crystal & case & method & remark & result \\
\hline
a polycrystalline MnP-type NiSi interconnect line with no liner & trench twice as deep as wide, 295 K, diffuse walls, grains as long as the conductor is wide & r²SCAN + a Boltzmann-Landauer line model & not checked against measurements; some of the line model's inputs missed their lab checks; the comparison may favor copper; the grain boundaries' resistance may not be converged; the grain boundaries' resistance may depend on the cell & ratio of its resistance to that of a Cu line with a 2 nm liner (10 nm wide trench) 1.84; ratio of its resistance to that of a Cu line with a 2 nm liner (20 nm wide trench) 3.28; ratio of its resistance to that of a Cu line with a 2 nm liner (50 nm wide trench) 4.47 \\
H$_3$PO$_4$-promoted aqueous-phase hydrolysis of the Si-N linkage in the Si(OH)$_3$-NHBH$_2$ cluster representing SiBN & direct mechanism with no adduct intermediate, 3 additional explicit waters, etchant concentration 1 mol/L & ωB97M-V/SMD//B3LYP-D4 & this method missed its lab check & Gibbs energy of the reactant complex relative to the separated reactants (25 °C) 27.3 kJ/mol; Gibbs energy of the transition state relative to the separated reactants (Si-O forms and Si-N breaks, 25 °C) 93.0 kJ/mol; Gibbs energy of the product complex relative to the separated reactants (25 °C) -16.0 kJ/mol \\